| compound | space group | theory | result |
|---|---|---|---|
| Hf4InSn | Cmmm | r2SCAN | volume 22.0 Å³ per atom |
| CuAuZn₄ | C2/m, no. 12 | r2SCAN | elastic constant (C44) 42.8 GPa; elastic constant (C55) 19.7 GPa; elastic constant (C66) 48.5 GPa; elastic constant (C15) 20.7 GPa; elastic constant (C25) -22.6 GPa; elastic constant (C35) -3.8 GPa |
| PdPtBi₄ | P2₁/c, no. 14 | r2SCAN+rVV10 | width of hyperbolic range 0.00 eV; mean interband ε2 from 800 to 2500 nm 56 |
| ScCo₂B₂C | I4/mmm, no. 139 | r2SCAN | volume 9.9 Å³ per atom |